Within DFT (PBEsol), W3V2Zr2 [#166] is found to have a density of states N(E) averaged over approximately EF ± 0.2 eV of 1.205 states/eV per atom, a VRH shear modulus G of 50.77 GPa, a VRH Young's modulus of 140.6 GPa, a c11 of 267.4 GPa, a c12 of 160.8 GPa and a c13 of 167.6 GPa.